{"compound": "amorphous oxide with a metal composition of In:Ga:Zn = 2:1:3", "system": "Ga atom (with a share of the trapped electrons; neighbours O at 1.84, 1.87 and 1.90 Å; nearest metal Zn at 2.45 Å; 2.87 Å from the defect) at an O vacancy holding one H (charge -1; as H on metal; the missing O was bonded to 2 In and 2 Zn; nearest metals In at 2.2 Å, In at 2.3 Å, Zn at 2.4 Å, Ga at 2.9 Å and Zn at 3.0 Å)", "method": "HSE06 ΔSCF on r2SCAN geometries", "remark": "not checked against measurements; a learned potential made the glass; it may ionize in a larger cell; metals trap two of the electrons, and in HSE06 such forms are almost never as stable as charge +1; without the cell's charged background, about 0.2 eV higher per unit of positive charge", "Ga 2p XPS binding energy shift vs. the mean over Ga atoms in the defect-free film [eV]": -1.02}
{"compound": "amorphous indium zinc oxide with an atomic In:Zn ratio of 5:1", "system": "H atom (neighbours In at 1.87 Å (which has 5 O), In at 1.88 Å (3 O); nearest O at 2.59 and 2.63 Å) at an O vacancy holding two H (charge 0; as two H on metals; the missing O was bonded to 3 In; nearest metals In at 1.8 Å, In at 2.2 Å, In at 2.3 Å, In at 3.1 Å and In at 3.3 Å)", "method": "LAK on r2SCAN geometries", "remark": "such values missed their lab check, which had only other elements; a learned potential made the glass; includes a lasting rearrangement of the glass", "NQCC C_Q for ²H [MHz]": 0.071, "quadrupolar asymmetry parameter η_Q": 0.20}
{"compound": "As on the Ga sublattice near the interface of an In0.5Ga0.5As film pseudomorphic to InP(001)", "system": "8.1 Å into the In0.5Ga0.5As from interface 1, at a site bonded to 4 As, Fermi level at the VBM of In0.5Ga0.5As, against grey As and α-Ga", "method": "HISS", "remark": "one site in one model; a hybrid's energy for a metal is a doubtful reference; not checked against measurements", "defect formation energy in charge state +2 [eV]": 1.53, "defect formation energy in charge state +1 [eV]": 1.84, "defect formation energy in charge state 0 [eV]": 2.48}
{"compound": "ordered Hf0.5Zr0.5O2", "space_group": "Pc, no. 7", "system": "Ta_Hf-Va_O pair, chemically ordered alloy, most stable configuration at every charge state", "method": "DFT-HSE06", "remark": "not checked against measurements", "formation energy relative to the unstrained crystal at -1.5% hydrostatic volume strain, charge +1, Fermi energy at the valence band edge [meV]": -112, "formation energy relative to the unstrained crystal at +1.5% hydrostatic volume strain, charge +1, Fermi energy at the valence band edge [meV]": 96, "change in defect formation energy at -2% biaxial strain in the (001) plane for charge state +1, with the Fermi level at the VBM [meV]": -154, "change in defect formation energy at +2% biaxial strain in the (001) plane for charge state +1, with the Fermi level at the VBM [meV]": 60, "formation energy change ΔE_form at the VBM for defect charge +1 (uniaxial stress ∥ [100], -1% strain) [meV]": 1, "formation energy change ΔE_form at the VBM for defect charge +1 (uniaxial stress ∥ [100], +1% strain) [meV]": -9}
{"compound": "I-substituted ZnTe (F-43m, 1.56% I occupancy on the Te site, 2.8×10²⁰ cm⁻³)", "system": "ordered doping with neutral centers, lattice parameters constrained to undoped r2SCAN+rVV10 values, excluding spin-orbit coupling", "method": "LAK on r2SCAN geometries", "remark": "not checked against measurements", "energy of the L valley above the CBM (undoped) [eV]": 0.255, "doping-induced shift of the L valley relative to the conduction band edge [eV]": 0.010}
{"compound": "HfN", "space_group": "Fm-3m, no. 225", "system": "freestanding 1.75 nm thick membrane with (110) surface orientation, made, 11-layer slab at 300 K, current in the [001] direction", "method": "PBEsol on rescaled r2SCAN geometries", "remark": "not checked against measurements", "ballistic conductance per unit width [G₀/nm]": 20.0, "area-specific ballistic conductance G_bal/A [×10¹⁵ S/m²]": 0.888, "ballistic G/A as a fraction of the bulk value": 0.823, "electrical conductivity normalized to the bulk value for the same constant relaxation time": 0.651, "majority-spin fraction of the ballistic conductance [%]": 52}
{"compound": "pristine (-111) facet of m-ZrO2", "system": "surface Zr atom (bonded to 6 O, and to Br of the adsorbate; 1.1 Å below the adsorbate-free surface's top heavy atom) beside intact adsorbed HBr, at a coverage of 0.75/nm²", "method": "HSE06 ΔSCF on r2SCAN+rVV10 geometries", "remark": "its lab check passed, but had no case like this; at best metastable, as a reacted form is lower; less sure for a transition metal in a compound", "zirconium 3d5/2 core-electron binding energy shift (ΔCEBE) from the same level in the substrate [eV]": 0.21}
{"compound": "a shorted capacitor of polar (Pca21) Hf0.5Zr0.5O2 (111) between Ir(111) electrodes", "system": "6 cation planes thick, ordered alloy, fcc Ir strained to fit the film, abrupt single-domain model, polarization counted from cubic fluorite, with 1/2 F added for each outermost cation at its top interface, polarized away from the top interface, at the interface that the polarization points toward", "method": "r2SCAN+rVV10", "remark": "not checked against measurements", "interfacial separation (outermost film cations to first electrode plane) [Å]": 2.78, "first-layer buckling of the electrode [Å]": 0.16, "net Bader charge on the half of the electrode adjacent to the interface [e/nm²]": -1.32, "mean Bader charge on the outermost oxygen atoms of the film [e]": -1.24, "max. height of film O above the film's terminating cation layer [Å]": 0.79}
{"compound": "wurtzite AlN", "space_group": "P6_3mc, no. 186", "system": "Si_Al-Ti_Al pair, q = -1, point group C1", "method": "DFT-r2SCAN", "d_min(Si–N) at the defect [Å]": 1.681, "total spin magnetic moment [μ_B]": 3}
{"compound": "4H-SiC", "system": "F_C-Mg_Si pair, 4H polytype, charge 0, spin 1/2, on the hexagonal site of C and the quasi-cubic site of Si, about C1 symmetry, nucleus: C with 4 Si at 1.85 to 1.90 Å, 1.85 Å from the atom with the most spin", "method": "DFT-HSE06", "remark": "this charge is never the stable one", "principal ¹³C hyperfine coupling constant of smallest magnitude [MHz]": 8.65, "A(¹³C) principal value (second largest in magnitude) [MHz]": 8.83, "¹³C hyperfine principal value A_zz (largest in magnitude) [MHz]": 23.0, "core spin-polarisation contribution to the ¹³C Fermi contact term [MHz]": -3.78}
{"compound": "the reaction Ru(C6H6)(chd)* → Ru(cyclo[CCHCHCHCHCH])(chd)* + H* on Ru(10-15) precovered with 5.9 O per nm²", "system": "1.69 nm² cell, chd: 1,3-cyclohexadiene", "method": "harmonic transition-state theory on RPBE//rev-vdW-DF2", "remark": "the layer rearranges into a higher form than its reference, and a lower one may exist; an adsorbate's ring lies on the surface, and has nearly left its metal; the search may have missed a lower arrangement of the layer; may be too fast, as any rise to the separated fragments isn't counted", "log₁₀ of the forward rate constant k_f (s⁻¹) at 200 °C": 8.0, "log₁₀ of the forward rate constant k_f (s⁻¹) at 300 °C": 8.9, "log₁₀ of the forward rate constant k_f (s⁻¹) at 400 °C": 9.5}
{"compound": "aqueous conversion of [Zn(C7H3NO4)(H2O)3] (octahedral, singlet, ligand bound by 2 carboxyl O and 1 ring N) to [Zn(C7H3NO4)(H2O)2] (trigonal bipyramidal, singlet, ligand bound by 2 carboxyl O and 1 ring N)", "system": "balanced by liquid water; ligand, in any protonation state: dipicolinate", "method": "ωB97M-V/SMD//B3LYP-D4 with 12 explicit outer waters and a learned potential's vibrations", "remark": "not checked against measurements; unsure by about 10 kJ/mol", "standard Gibbs energy change at 25 °C [kJ/mol]": 7.0}
{"compound": "α-Al2O3", "system": "Pt_Al, charge -1, spin 1, about C3 symmetry, nucleus: Al with 6 O at 1.81 to 1.99 Å, 3.59 Å from the atom with the most spin, mean of 3 alike", "method": "DFT-HSE06", "remark": "the isotropic part lacks core polarization", "²⁷Al isotropic hyperfine coupling constant [MHz]": 1.45, "²⁷Al anisotropic hyperfine constant b (A∥ = a + 2b) [MHz]": 0.48}
{"compound": "monoclinic HfO2", "space_group": "P21/c", "system": "Sr on Hf's site next to interstitial Cu, charge 0, spin 1/2, about C1 symmetry, nucleus: Sr with 7 O at 2.27 to 2.48 Å, part of the defect, 3.04 Å from the atom with the most spin", "method": "DFT-HSE06", "remark": "the isotropic part lacks core polarization", "principal HFCC A(⁸⁷Sr), smallest in magnitude [MHz]": 0.64, "⁸⁷Sr hyperfine principal value A_2 (ordered by magnitude) [MHz]": 0.66, "principal HFCC A(⁸⁷Sr), greatest in magnitude [MHz]": 0.73}
{"compound": "amorphous gallium zinc oxide with an atomic Ga:Zn ratio of 1:2", "system": "H atom (neighbours Ga at 1.68 Å (which has 3 O), Zn at 1.75 Å (3 O); nearest O at 2.79 and 2.98 Å) at an O vacancy holding one H (charge +1; as H on metal; the missing O was bonded to 1 Ga and 2 Zn; nearest metals Ga at 1.8 Å, Zn at 1.9 Å, Zn at 2.6 Å, Zn at 3.4 Å and Ga at 3.4 Å)", "method": "HSE06 on r2SCAN geometries", "remark": "such values missed their lab check, which had only other elements; a learned potential made the glass", "NQCC C_Q for ²H [MHz]": 0.073, "quadrupolar asymmetry parameter η_Q": 0.27}
{"compound": "Si2N2O", "space_group": "Cmc2_1, no. 36", "system": "migration of the Ni interstitial, path: the lowest for long-range travel along one line, charge 0", "method": "DFT-r2SCAN", "remark": "not checked against measurements", "migration barrier [eV]": 0.67}
{"compound": "amorphous oxide with a metal composition of In:Ga:Zn = 1:3:2", "system": "O atom (bonded to 1 Ga and 3 Zn; 3.19 Å from the defect) at interstitial H (charge -1; as H on metal; nearest metals Zn at 1.8 Å, In at 2.0 Å, Zn at 2.6 Å, Ga at 2.8 Å and Ga at 2.9 Å)", "method": "LAK on r2SCAN geometries", "remark": "such values missed their lab check; a learned potential made the glass; usually not the lowest form at this charge", "¹⁷O quadrupolar coupling constant C_Q [MHz]": -1.98}
{"compound": "AlN constrained to the flat-layered hexagonal structure and containing 18.8% Be on a cation basis plus compensating V_N on 6.25% of the N sublattice", "system": "zero stress, one Al39Be9N45 special quasirandom structure (SQS)", "method": "r2SCAN+rVV10", "remark": "not checked against measurements", "a-axis lattice parameter [Å]": 3.266, "lattice parameter c [Å]": 4.077}
{"compound": "F/O/W(110) (10.6 F nm⁻² adsorbed after ½ ML O in threefold hollows with 2×1 order)", "system": "reaction F(g) → F(surface), surface unit cell of 1.13 nm²", "method": "r2SCAN+rVV10", "remark": "this method missed its lab check; a rebuilt layer, which a real surface needn't reach", "mean ΔE_rxn from zero up to this coverage [eV]": -4.60}
{"compound": "molybdenum atom replacing nickel at the Σ3 [1-10](111) symmetric tilt grain boundary in NiAl of CsCl type", "system": "one segregated atom for every 0.57 nm² of boundary", "method": "DFT-PBEsol", "remark": "not checked against measurements", "energy change on moving the solute from a substitutional site in bulk NiAl to the most stable segregation site [eV]": -0.28}
{"compound": "sphalerite-type CdTe", "system": "As_Te-Cl_Te pair, charge 0, atom: As with 4 Cd at 2.54 to 2.60 Å, part of the defect", "method": "r2SCAN ΔSCF", "remark": "such values missed their lab check", "As 3d XPS chemical shift vs. As on the Te site (q = -1) [eV]": 0.37, "initial-state contribution to the As 3d core-level shift relative to substitutional As on the Te site in charge state -1 [eV]": 0.35, "final-state contribution to the As 3d core-level shift relative to As on the Te site in charge state -1 [eV]": 0.02}
{"compound": "zinc-blende BN", "system": "C_B-Va_B pair, charge +1, spin 3/2, about Cs symmetry, nucleus: N with 3 B at 1.52 to 1.53 Å, 2.81 Å from the atom with the most spin, mean of 2 alike", "method": "r2SCAN on HSE06 geometries", "¹⁴N quadrupole coupling constant e²qQ/h [MHz]": 2.34, "Voronoi spin population of the atom [electrons]": 0.636}
{"compound": "distorted form of the adsorbate-free c-TaN(100) surface", "system": "surface Ta atom (bonded to 5 N, and to F of the adsorbate; 0.6 Å below the adsorbate-free surface's top heavy atom; one of 2 alike) beside intact adsorbed BF3, at a coverage of 0.65/nm²", "method": "r2SCAN on r2SCAN+rVV10 geometries", "remark": "the thin slab distorts; the surface is metastable, as it has a lower form", "ground-state q_Bader(Ta) [e]": 1.77, "Bader charge of Ta with the core hole (hole charge included) [e]": 1.28}
{"compound": "amorphous gallium zinc oxide with an atomic Ga:Zn ratio of 1:5", "system": "O atom (neighbours Zn at 1.92 Å (which has 3 O), Zn at 1.95 Å (4 O), Zn at 2.01 Å (4 O), Zn at 2.20 Å (4 O)), quenched sample no. 2, free of defects, convolved with a 1 eV broadening function, energies calibrated on the observed peak of ZnO", "method": "r2SCAN with a full core hole", "remark": "not checked against measurements; a learned potential made the glass", "O K-edge absorption cross section at the 1st of 3 peaks [Mb]": 1.16, "maximum cross-section σ_max of O K-edge absorption peak 2 of 3 [Mb]": 0.96, "O K-edge XAS peak height (absolute cross section, 3rd of 3 peaks) [Mb]": 0.49}
{"compound": "amorphous indium zinc oxide with an atomic In:Zn ratio of 1:2", "system": "O atom (bonded to 1 In and 3 Zn; 3.80 Å from the defect) at interstitial H (charge -1; as a hydroxyl; nearest metals Zn at 2.4 Å, In at 2.5 Å, Zn at 2.6 Å, In at 2.7 Å and Zn at 2.7 Å)", "method": "LAK on r2SCAN geometries", "remark": "such values missed their lab check; a learned potential made the glass; it may ionize in a larger cell; metals trap two of the electrons, and in HSE06 such forms are almost never as stable as charge +1", "¹⁷O quadrupolar coupling constant C_Q [MHz]": -1.29}
{"compound": "non-crystalline GeS2", "system": "reaction S-S + H2O → S-OH + H-S of one molecule with one S-S bond, at one 2.05 Å bond picked as typical, with the attacked S bonded to 1 S and 1 Ge, and the leaving S to 1 S and 1 Ge at an angle of 101° to the bond, with the molecule beside it, before it reacts", "method": "r2SCAN+rVV10", "remark": "a learned potential made the glass", "S–S distance between the attacked center and the leaving atom [Å]": 2.06, "S–O distance (attacked atom to the molecule's O) [Å]": 2.93, "d(O_molecule–H_transferred) [Å]": 0.97, "distance between the leaving S and the transferred H [Å]": 2.95}
{"compound": "monoclinic (P21/c) Hf0.5Zr0.5O2 where Sc occupies 3.12% of the cation sites and F occupies 1.56% of the anion sites", "system": "zero stress, one Zr16Hf15ScO63F special quasirandom structure (SQS)", "method": "DFT-r2SCAN", "remark": "not checked against measurements", "calculated E_g (counting any defect levels) [eV]": 4.3}
{"compound": "otherwise H-covered Si(110)", "system": "band of the antisymmetric Ge-H stretch of GeH3 bonded to Ge (one mode per cell) at the reacting site after the step Ge2H6(g) → GeH3* + GeH3* (at two bonded surface atoms (bare Si and bare Ge)), 1.3 nm² cell", "method": "r2SCAN+rVV10", "remark": "not checked against measurements; the product may have lower forms", "IR intensity per cell with the field normal to the surface [km/mol]": 0.0}
{"compound": "amorphous In2O3 (a-In2O3)", "system": "nearest metal to an H on metal at an O vacancy holding one H (charge +1)", "method": "LAK ΔSCF on r2SCAN geometries", "remark": "not checked against measurements; a learned potential made the glass; some sites include a lasting rearrangement of the glass", "In 3d XPS BE shift variability between sites where the probed atom is In (1 SD, n = 21) [eV]": 0.22}
{"compound": "zinc-blende GaAs", "space_group": "F-43m", "system": "Ga on As's site next to a vacancy of As, in its lowest form at each charge", "method": "DD-r2SCAN", "defect relaxation volume in charge state +1 at E_F = E_VBM [Å^3]": 22.0, "V_rel (q = +1, E_F = CBM) [Å^3]": 40.3, "minimum dE_f/dε over defect orientations for biaxial tensile strain in the (001) plane, q = +1, E_F at the VBM [meV/%]": -139, "upper bound over defect orientations of the formation energy change per unit tensile biaxial strain in the (001) plane, charge +1, Fermi level at VBM [meV/%]": -75, "strain derivative of the defect formation energy for uniaxial stress along [110] (tensile strain positive), charge state +1, E_F at the VBM, minimum over defect orientations [meV/%]": -72, "maximum strain derivative of the defect formation energy over orientations, uniaxial tension along [110], charge state +1, Fermi level at the VBM [meV/%]": -10}
{"compound": "aqueous-phase rupture of the Si–N linkage in Si(CH3)2(NH2)-NHSiH3, a cluster mimicking SiCN, by HF2⁻ in the presence of NH4⁺", "system": "explicit solvation by 3 extra waters, 1 molar etchant in preassociated form, associative channel", "method": "ωB97M-V/SMD//B3LYP-D4", "remark": "this method missed its lab check; probably overstates the barrier, as another protonated group would leave first; ωB97M-V's Si-N barriers are far below those from measured etch rates", "gas-phase electronic term ΔE‡_gas of the Gibbs energy of activation at 25 °C [kJ/mol]": 27.4, "solvation contribution to the Gibbs free energy of activation (implicit solvent, 25 °C) [kJ/mol]": 14.3, "ZPE part of the Gibbs barrier (25 °C) [kJ/mol]": -8.0, "thermal enthalpy contribution to the Gibbs free energy of activation at 25 °C [kJ/mol]": -0.1, "-TΔS term in the Gibbs free energy barrier at 25 °C [kJ/mol]": -0.4}
{"compound": "α-cristobalite SiO2(101) surface with 4.9 single silanol groups per nm²", "system": "band of the Hf-O stretch of O bonded to Hf and Si (mixed with the symmetric Si-Cl stretch of Cl bonded to Si; skeletal bend at Si bonded to three Cl and O; one mode per cell) at the reacting site after the step Hf-O-H* + SiCl4 → Hf-O-SiCl3* + HCl (earlier: HfCl4 binds at O-H and loses Cl as HCl, then H2O replaces the grafted group's Cl with OH, releasing HCl (three times)), 1.6 nm² supercell", "method": "r2SCAN+rVV10", "remark": "such values missed their lab check in r2SCAN+rVV10; the product may have lower forms", "harmonic frequency [1/cm]": 573, "harmonic frequency ω of the deuterated analog (D for H) [1/cm]": 579}